gaseous Mo(EtCp)(CO)2, name: dicarbonyl(ethylcyclopentadienyl)molybdenum
functional: binary-encounter-Bethe (BEB) theory on Hartree-Fock orbitals with an ωB97M-V threshold
remark: not checked against measurements; its ionization threshold is unsure
total electron-impact ionization cross section Q_ion(8 eV): 0.300 Å²
total electron-impact ionization cross section Q_ion(10 eV): 1.30 Å²
total electron-impact ionization cross section Q_ion(12 eV): 2.76 Å²

NH₂/NH-terminated β-Si₃N₄(101̄0) (4.5 NH₂/nm², 4.5 NH/nm²), etch step (*N)3Si(NH2) + HF(g) + H2O(g) → (*N)3SiF + H2O(g) + NH3(g) (HF replacing NH2, with H2O as the proton's relay), supercell cross-section 1.32 nm²
functional: RPBE//r2SCAN+rVV10
remark: r2SCAN+rVV10 missed its lab check on barriers; a better way to the gas may need less
overall activation energy (maximum energy rise from any state to any later state, desorption included): 0.95 eV

monoclinic HfO₂, vacancy–Ti defect pair (V_O–Ti_Hf), most stable geometry for each charge state
functional: HSE
remark: the supercell may bias an open shell's anisotropy; not checked against measurements
lowest principal elastic dipole moment at charge +1 and E_F = E_v (positive sign: defect expands the lattice): -9.3 eV
middle eigenvalue of the elastic dipole tensor, charge state +1, E_F at the valence band maximum (positive for lattice expansion): -2.9 eV
maximum principal elastic dipole, charge +1, E_F − E_VBM = 0 (positive for expansion): -0.9 eV

bixbyite In₂O₃ (space group Ia3̄), W–Ga defect pair (W_In–Ga_In), charge +3, on the In site with 6 O at 2.13 to 2.23 Å, atom: Ga with 5 O at 1.89 to 2.07 Å, part of the defect
functional: r2SCAN ΔSCF
remark: such values missed their lab check, which had only other elements
Ga 2p BE shift referenced to the gallium-on-indium defect with charge 0: 1.13 eV
initial-state Ga 2p binding-energy shift with respect to the Ga_In defect with charge 0: 1.16 eV
core-hole screening contribution to the Ga 2p binding-energy shift with respect to substitutional Ga_In with charge 0: -0.03 eV

non-crystalline In-Ga oxide of metal composition In:Ga = 1:1, O atom (bonded to 1 In and 2 Ga; 3.11 Å from the defect) at two interstitial H from a split H2 (charge 0; as one H on metal and a hydroxyl; the metals nearest to either H are In at 1.8 Å, Ga at 2.3 Å, In at 2.7 Å, In at 2.7 Å and In at 2.8 Å)
functional: r²SCAN
remark: not checked against measurements; a learned potential made the glass; with the core hole its sign may differ
initial-state O 1s core-level binding energy shift relative to the O average in the defect-free film: 0.19 eV
initial-state O 1s core-level binding energy shift relative to the same atom in the defect-free structure: 0.03 eV

gaseous Cu(nacnac)(OH2), name: aqua(N,N'-dimethyl-2,4-pentanediiminato)copper
functional: ωB97M-V without VV10//ωB97X-D3(BJ)
μ: 3.76 D

bare Pt(111), ordered monolayer of the phosphonic acid C11H23O3P (R-PO(OH)2 → RPO3H* + ½ H2, R = undec-10-enyl)
functional: rev-vdW-DF2
remark: this kind of calculation missed its lab check; at one density or more, includes a rearrangement of the surface
most favourable monolayer density in terms of energy per molecule (of 3.75, 4.28 and 5): 3.75 molecules/nm²

wurtzite AlN with Ga on 4.17% of the cation sites and La on 4.17% of the cation sites, stress-free, one quasi-random Al44Ga2La2N48 cell, uniform polarization reversal through the layered hexagonal structure
functional: HSE06 on r2SCAN+rVV10 geometries
remark: not checked against measurements
activation barrier for ferroelectric switching: 271.4 meV per formula unit

aqueous Sn(OH)₃-OSn(OH)₃ + H₂O₂ reaction (Sn–O cleaved, etchant O–O bond preserved, SnO₂ cluster model), with 3 extra explicit water molecules and 1 M etchant, route where the new group first attaches to the metal
functional: LC-ωPBE-D3(BJ)/SMD//B3LYP-D4
remark: this method missed its lab check; no saddle was found, so a constrained structure stands in for it; includes the metal's uptake of water; the metal may hold too few waters; forms with a further bridge, which can be much lower, were left out
free energy of the Sn–O bond-forming transition state TS1 relative to the isolated reactants at 25 °C: -55.2 kJ mol⁻¹

adsorbed AlCl₃I → adsorbed AlCl₂I + adsorbed Cl on η2-CuAl(001) with Al/Cu termination, lattice axes labelled so that b < c < a
functional: rev-vdW-DF2
remark: this method puts whole depositions too far uphill
energy change of the surface reaction, each species adsorbed on its own: -0.20 eV

CH₂CH₂OH(ads) on Rh(111) with an initial EtCp coverage of 1.9 per nm², cell cross-section 1.57 nm^2
functional: optB88-vdW//rev-vdW-DF2
remark: the same calculation in rev-vdW-DF2 missed its lab check on clean surfaces; the clean surface's cell may differ in width
change in adsorption energy relative to the clean surface (positive = weaker binding): 0.13 eV

aqueous cleavage of the Ge-Si bond of GeH2-Si on an edge of a ten-atom cage cut from silicon and capped with H, as on a (100) face, with Si elsewhere (a cluster model of SiGe) by F⁻, direct mechanism with no adduct intermediate, 3 additional explicit waters, etchant concentration 1 mol/L
functional: PBE0-D3(BJ)/SMD//B3LYP-D4
remark: this method missed its lab check; the change with temperature is unreliable; ωB97M-V's barriers for Ge and SiGe are far above those from measured etch rates
log10 of the reaction rate per bond in 1/s from the Eyring equation at 80 °C with 1 M etchant: -12.5

F solute atom in the [001]-tilt Σ5 (210) symmetric grain boundary of bcc W, energetically preferred interstitial position, 0.90 nm² of boundary area per solute atom
functional: r²SCAN
remark: this method missed its lab check
E_seg relative to a substitutional site in bulk W (negative if bound): -3.24 eV

AlN, Zr–C defect pair (Zr_Al–C_N), charge +1, spin 1/2, about C3v symmetry, nucleus: Al with 4 N at 1.89 to 1.90 Å, 2.87 Å from the atom with the most spin
functional: PBEsol on HSE06 geometries
remark: the isotropic part lacks core polarization
isotropic hyperfine parameter a for ²⁷Al: 11.3 MHz
²⁷Al dipolar hyperfine coupling b (A_∥ = a_iso + 2b): 0.48 MHz

HfO₄Zr (space group Pc), Ag substitutional on Hf, polar orthorhombic phase, Hf and Zr in alternate (001) planes, charge +1, spin 1, about C1 symmetry, nucleus: O with 2 Zr at 2.18 to 2.27 Å, 1 Hf at 2.24 Å, 1 O at 2.35 Å and 1 Ag at 2.52 Å, with the most spin
functional: HSE
remark: a lower, rearranged state exists
¹⁷O principal hyperfine coupling constant (smallest in magnitude): 32.9 MHz
principal component of A(¹⁷O) with the second-largest magnitude: 33.9 MHz
principal component of A(¹⁷O) with the largest absolute value: -138 MHz
core-polarization contribution to the ¹⁷O isotropic hyperfine coupling constant: 49.1 MHz

amorphous InGaZnO4 with 6.9 OH per nm², band of the W-O stretch of O bonded to Ga and W (mixed with the Ga-O stretch of O bonded to Ga and W; one mode per cell) at the reacting site after the step O-WF5* + H2O → O-WF4(OH)* + HF (earlier: WF6 binds at O-H and loses F as HF), 1.2 nm² cell
functional: rev-vdW-DF2
remark: such values missed their lab check in r2SCAN+rVV10; one small patch, and a learned potential made the glass; the product may have lower forms
harmonic frequency: 826 cm^-1

gas-phase oxygen atom transfer reaction RuH₂(PF₃)₃ + N₂O → RuH₂(O)(PF₃)₃ + N₂
functional: r2SCAN-D4//ωB97X-D3(BJ)
remark: the same calculation in ωB97M-V missed its lab check on transition metals' reaction enthalpies; a species has a lower, rearranged form; a species is a high-lying triplet, not what would really form
heat of reaction ΔH at 298 K: -49.7 kJ mol⁻¹

SiH₃SiH₂ adsorbed on Si-terminated tetragonal MoSi₂(112) precovered with 2.4 (CH₃)₃CN per nm², cell cross-section 1.65 nm^2
functional: rev-vdW-DF2
remark: this method missed its lab check on clean surfaces; the clean surface's cell may differ in width
change in adsorption energy relative to the clean surface (positive = weaker binding): 0.49 eV

Al₂O₃/In₀.₅Ga₀.₅As(110) with Ga_As near the interface, d = 3.1 Å from interface 1 on the In₀.₅Ga₀.₅As side, upper In₀.₅Ga₀.₅As (110) face contacting Al₂O₃, 2×Ga + 2×In coordination
functional: HISS
remark: one site in one model; a metastable level in HSE06; the same calculation in HSE06 missed its lab check
+2/+1 CTL relative to the In₀.₅Ga₀.₅As VBM: 0.28 eV

amorphous In-Ga-Zn oxide (In:Ga:Zn = 10:1:1), In atom (with a share of the trapped electrons; neighbours O at 2.04, 2.29, 2.41 and 2.55 Å; nearest metal In at 2.98 Å; 2.51 Å from the defect) at interstitial H (charge -1; as a hydroxyl; nearest metals In at 2.5 Å, In at 2.6 Å, In at 2.7 Å, In at 2.7 Å and In at 3.0 Å)
functional: LAK ΔSCF on r2SCAN geometries
remark: not checked against measurements; a learned potential made the glass; it may ionize in a larger cell; metals trap two of the electrons, and in HSE06 such forms are almost never as stable as charge +1; includes a lasting rearrangement of the glass; without the cell's charged background, about 0.2 eV higher per unit of positive charge
In 3d BE shift vs. mean In BE of the defect-free film: -0.15 eV

reaction Al(N(CH3)2)3* → Al(N(CH3)2)2* + N(CH3)2* on Al-terminated RuAl(100) precovered with 1.9 (EtCp) per nm², cell cross-section 1.61 nm^2
functional: harmonic transition-state theory on RPBE//rev-vdW-DF2
remark: the layer has a lower arrangement that the search missed; the layer rearranges into a higher form than its reference, and a lower one may exist; the search may have missed a lower arrangement of the layer; may be too fast, as any rise to the separated fragments isn't counted
log10 γ (reaction probability per gas-phase collision with the surface, no blocking by the layer, 300 °C): -22.4

Al vacancy near the heterointerface of Al₀.₂₅Ga₀.₇₅N grown pseudomorphically on GaN(0001), 6.1 Å from interface 2 into the Al₀.₂₅Ga₀.₇₅N facing the N-polar (0001̄) face of GaN, bonded to 4 N
functional: HSE
remark: one site in one model; this method missed its lab check
vertical transition level relative to the valence band maximum of GaN, q = 0 → -1: 1.96 eV
lattice relaxation energy following the vertical 0 → -1 transition: 0.61 eV
vertical transition level relative to the valence band maximum of GaN, q = -1 → 0: 0.84 eV
lattice relaxation energy following the vertical -1 → 0 transition: 0.51 eV
ΔQ between the relaxed geometries of charge states 0 and -1: 2.0 amu^½ Å

reaction [Pb(C₂HO₄)(H₂O)₂]⁺ + H₂O = [Pb(C₂O₄)(H₂O)₃] + H⁺ in water, ligand, in any protonation state: oxalate
functional: PBE0-D3(BJ)/SMD//B3LYP-D4 with 12 explicit outer waters
remark: the same calculation in ωB97M-V/SMD missed its lab check; the method's mean absolute error on like measurements is 2.2 log units
acid dissociation exponent at 25 °C: -1.3

rutile TiO2 (space group P42/mnm), Fe on Ti's site
functional: r²SCAN
d_min(Fe–O), q = +3: 1.75 Å
Fe off-site displacement, q = +3: 0.23 Å
d_min(Fe–O), q = -2: 2.01 Å
Fe off-site displacement, q = -2: 0.00 Å

an In vacancy near the interface of Al2O3 on In-terminated InP(001), 1.2 Å into the InP from interface 1, the upper cation-terminated (001) face of InP against Al2O3, at a site bonded to 2 O + 2 P
functional: HSE
remark: one site in one model; the defect moves or rebonds away from this site; a charge may be bound only by the small cell; this method missed its lab check
a_iso (115In, atom with the most spin, q = +2): 2930.8 MHz

diamond cubic Si (space group Fd-3m), Au on Si's site next to interstitial Mn, net spin 3 μB at charge +1 and 4 μB at charge 0
functional: DD-r2SCAN
remark: may be a broken-symmetry spin state
E(+/0) - E_VBM: 0.47 eV
E_CBM - E(+/0): 0.68 eV

non-crystalline In-Ga oxide of metal composition In:Ga = 1:5, Ga atom (bonded to 3 O and 1 H; to 4 O without the defect; 1.71 Å from the defect) at an O vacancy holding two H (charge +2; as one H on metal and a hydroxyl; the missing O was bonded to 3 Ga; nearest metals Ga at 1.9 Å, Ga at 1.9 Å, Ga at 3.1 Å, Ga at 3.8 Å and Ga at 3.9 Å)
functional: LAK on r2SCAN geometries
remark: such values missed their lab check; a learned potential made the glass
⁷¹Ga quadrupolar coupling constant C_Q: -21.1 MHz

Ni(acac)2 adsorbed on Al/Ni-terminated NiAl(110) precovered with 1.2 acac per nm², 1.64 nm² cell, acac: acetylacetonate
functional: rev-vdW-DF2
nearest surface Al distance from adsorbate Ni: 2.39 Å
nearest surface Ni distance from adsorbate O: 2.06 Å

bond-breaking step CH₃CH₂OH* → CH₃CH₂O* + hydrogen adatom on molybdenum (110) with a preadsorbed N(CH₃)₂ density of 4.5 nm⁻², cell cross-section 1.12 nm^2
functional: rev-vdW-DF2
remark: this method missed its lab check on clean surfaces' barriers; the layer rearranges into a higher form than its reference, and a lower one may exist
activation energy from the adsorbed reactant: 0.26 eV
reverse barrier height, E_b,rev, from products at infinite separation on the surface: 1.86 eV

wurtzite CdS (space group P63mc), interstitial Pd
functional: HSE
remark: a lower state may be missing; less sure for a partly filled d or f shell; this method missed its lab check
E(+/0) - E_VBM: 0.85 eV
E_CBM - E(+/0): 1.38 eV

Ge, substitutional Sr, net charge -2, off-centre Sr in the optimised geometry, akin to an interstitial with an adjacent vacancy, scattering by mobile carriers omitted
functional: r2SCAN + T-matrix and Boltzmann transport
remark: this method missed its lab check on dopants that give free carriers; rough, as it's largely extrapolated to long waves; rough, as an atom is too loosely held to be harmonic
phonon thermal conductivity at 300 K and a defect density of 1 × 10²¹ cm⁻³: 6.48 W/m-K

V_O+H near the SiO₂/4H-SiC polar-face interfaces, in a-SiO₂ 3.1 Å from interface 1, the Si-face 4H-SiC(0001)/a-SiO₂ interface
functional: HSE
remark: one site in one model; the passivant doesn't stay bonded at the defect
total spin magnetisation in charge state +2: 1 μ_B
nearest-neighbour distance of the H atom (H–O), q = +2: 0.974 Å
intrinsic atomic orbital (IAO) partial charge of H in charge state +2: 0.41 e
largest Hirshfeld atomic magnetic moment, on Si, in charge state +2: 0.65 μ_B